Calculated properties

crystal & system & theory & remark & activation barrier with respect to the separately adsorbed reactants [eV] \\
\hline
the reaction cyclo[C(CCHO)CCHCHCH]* + O* → cyclo[C(CCO)CCHCHCH]* + OH* on Rh(211) & - & RPBE//rev-vdW-DF2 & - & 1.34 \\
reaction Ru(Me-amd)* + H* → Ru* + HMe-amd* on Ru(10-11) & HMe-amd: N,N'-dimethylacetamidine, Me-amd: N,N'-dimethylacetamidinate & RPBE//rev-vdW-DF2 & the saddle is only one stage's, and another may be higher; DFT didn't follow the whole path & 1.63 \\
cyclo[CCHCHCHCHCH]_ad + O_ad → cyclo[CCCHCHCHCH]_ad + OH_ad on the (321) surface of Mo & - & r2SCAN+rVV10//rev-vdW-DF2 & the same calculation in rev-vdW-DF2 missed its lab check & 1.23 \\
reaction Ir(EtCp)* + H* → Ir* + EtCpH* on Ir(211) & EtCpH: 1-ethylcyclopentadiene & RPBE//rev-vdW-DF2 & the saddle is only one stage's, and another may be higher; DFT didn't follow the whole path & 1.39 \\
reaction Ti(CH3)* + H* → Ti* + CH4* on Al-terminated γ-TiAl(110) & - & rev-vdW-DF2 & this method missed its lab check; the saddle is only one stage's, and another may be higher; DFT didn't follow the whole path & 0.90 \\
reaction of adsorbed MoO(OH)Cl2 with adsorbed H to form adsorbed MoOCl2 and adsorbed H2O on the Si-terminated (110) facet of Mo3Si & - & rev-vdW-DF2 & this method missed its lab check; a lower path, on which other bonds change too, may exist; only an estimate, as no saddle converged & 1.70 \\